DFT results

Ru2MnIn (space group Fm-3m) by r2SCAN → shear modulus μ 94 GPa, Young's modulus (Y) 242 GPa
Ba6Ti4O13(O2) (space group P4/nmm, #129) by r2SCAN+U+rVV10 → ρ 5.90 g/cc, energy above the lowest-energy combination of other phases 19 meV per atom
Co2Mn4O11 (space group P-1, #2) by r2SCAN → formation enthalpy -1.78 eV per atom
La4AsP3 (space group Pm-3m, #221) by r2SCAN+rVV10 → shear modulus μ 48 GPa, Young's modulus (Y) 118 GPa
ZrAu (space group P4/nmm, #129) by r2SCAN → calculated band-gap energy 0.00 eV
CuInTeS (space group I2_12_12_1, #24), (011) facet by r2SCAN+rVV10 → E_surf 0.49 J/m2
LAMOX (space group P1, #1), (100) facet by r2SCAN → E_surf 0.60 J/m2
strontium oxide (space group P-3m1, #164), (01-17) facet by r2SCAN → ΔE_ads of undissociated CH4 at the r²SCAN level -0.26 eV